Computed values

With LAK on r²SCAN geometries, we obtain for an O atom (neighbours Ga at 1.87 Å (which has 3 O), In at 2.07 Å (4 O), In at 2.17 Å (5 O); 2.15 Å from the defect) at an O vacancy (charge +1; the missing O was bonded to 2 In and 1 Ga; nearest metals Ga at 1.9 Å, In at 2.2 Å, In at 2.6 Å, In at 3.5 Å and In at 3.7 Å) in amorphous In-Ga-Zn oxide (In:Ga:Zn = 3:1:1) (remark: not checked against measurements; a learned potential made the glass; it may ionize in a larger cell; this form is never the stable one in HSE06) a ¹⁷O isotropic hfcc of -112 MHz, a smallest-magnitude principal value of the ¹⁷O hyperfine tensor of -105 MHz, a principal ¹⁷O HFCC (middle in magnitude) of -105 MHz and a largest-magnitude principal component of the oxygen-17 hyperfine interaction of -125 MHz.
Calculations on an O atom (bonded to 2 In and 1 Ga at 1.82 to 2.18 Å) in a-InGaZnO4 model prepared by cooling at 270 K/ps (quenched structure 1, no defects) with HSE06 on r²SCAN geometries (remark: such values missed their lab check; a learned potential made the glass) yield a NQCC C_Q for ¹⁷O of 6.15 MHz.
Calculations on Cu(acac)2* + H* → Cu(acac)* + Hacac* on Cu(111) (Hacac: acetylacetone (enol), acac: acetylacetonate) with RPBE//rev-vdW-DF2 (remark: the saddle is only one stage's, and another may be higher; DFT didn't follow the whole path) yield an E_TS − E_IS, with the reactants adsorbed separately as the initial state of 0.73 eV.
Calculations on one H2 molecule in densified a-SiO2 (static, min.-energy site, 1 cell, d(center–nearest atom) = 3 Å in pristine glass, min. contact d(H···O) = 2.84 Å) with r²SCAN+rVV10 (remark: the glass is a bond-switching model) yield an atoms-in-molecules (AIM) net molecular charge of 0.01 e, an intramolecular bond length of 0.746 Å, a maximum displacement magnitude among the glass matrix atoms of 0.02 Å and a host strain energy of 0.00 eV.
With GGA-PBEsol, we obtain for an interstitial Ni atom in BN (F-43m) (charge-neutral) (remark: rough, as a distortion around the defect is nearly unstable) a minimum principal value of the onsite force-constant tensor Φ_ii of the nickel atom of 18.3 eV/Å², a Ni self-force constant in the principal direction of intermediate stiffness of 29.5 eV/Å² and an on-site IFC of Ni (stiffest axis) of 55.2 eV/Å².
Calculations on the reaction MoO2Br2 → MoO2Br* + Br* at a full inhibitor layer of bis(dimethylamino)dimethylsilane (bound by SiMe2(NMe2)2 → SiC4H12N* + C2H6N*; 1.1 per nm²), less one molecule per cell, on pristine TiN(100) (A = 1.78 nm², P = 10 Pa) with transition-state theory on r²SCAN+rVV10 (remark: not checked against measurements; its electronic state is in doubt; with estimated vibrations) yield an Arrhenius activation energy of the reaction from the adsorbed state at 400 °C of 0.78 eV, a log10 of the pre-exponential factor for the reaction from the adsorbed state in s⁻¹ at 400 °C of 13.2, a log10 k_fwd (k_fwd in s⁻¹, adsorbed reactant) at 400 °C of 7.3, a log10 of the reverse rate constant in s⁻¹ at 400 °C of 10.9 and a base-10 logarithm of the per-site forward rate in s⁻¹ at 400 °C, assuming no reverse reaction of 4.1.
With ωB97M-V//ωB97X-D3(BJ), we obtain for gaseous GeMe3(iPr) (name: isopropyltrimethylgermane) (remark: not checked against measurements) a vertical ionization energy of 9.24 eV and a first adiabatic ionization energy of 8.18 eV.
Calculations on gaseous Zr(NCO)4 (name: tetrakis(isocyanato)zirconium) with ωB97M-V//ωB97X-D3(BJ) (remark: not checked against measurements) yield a vertical ionization energy of 11.17 eV, a first adiabatic ionization energy of 10.66 eV, a vertical electron affinity (VEA) of 1.11 eV, an adiabatic electron affinity of 1.74 eV and a negative-ion vertical detachment energy of 2.57 eV.
With rev-vdW-DF2, we obtain for the decomposition of adsorbed SiI3N(C(CH3)(NCH3))(CH3) to adsorbed SiI2N(C(CH3)(NCH3))(CH3) and adsorbed I over the Ru/Si-terminated (110) surface of RuSi in the CsCl structure (remark: this method missed its lab check; a lower, chelated state may have been missed) an activation barrier relative to the adsorbed reactant of 0.10 eV.
Calculations on heavily doped Ge (Fd-3m) with Si substituting for 0.781% of the host atoms (3.4×10²⁰ cm⁻³) (non-SOC calculation, ordered array of neutral impurities, host at its undoped r2SCAN lattice constants, conduction band edge defined at L) with LAK on r²SCAN geometries (remark: the same calculation in HSE06 missed its lab check) yield a calculated doping-induced band gap change between the host-like band edges of 0.006 eV.
Calculations on a Ga atom (neighbours O at 1.83, 1.89, 1.94 and 2.31 Å; H at 1.61 Å; nearest metal Ga at 2.90 Å; 1.61 Å from the defect) at interstitial H (charge -1; as H on metal; nearest metals Ga at 1.6 Å, Zn at 1.7 Å, Ga at 2.5 Å, Ga at 3.0 Å and In at 3.0 Å) in amorphous oxide with a metal composition of In:Ga:Zn = 2:3:1 with r²SCAN (remark: such values missed their lab check; a learned potential made the glass; usually not the lowest form at this charge; includes a lasting rearrangement of the glass) yield a ⁷¹Ga quadrupole coupling C_Q (eQV_zz/h) of 18.6 MHz and a quadrupolar asymmetry of 0.49.
Calculations on Ru (P63/mmc) (in shear on (11-22) along [11-2-3], other stresses relaxed) with r²SCAN yield a strain along the plane normal under 19.2% shear of 4.3 % and a strain along the plane normal under 21% shear of 5.2 %.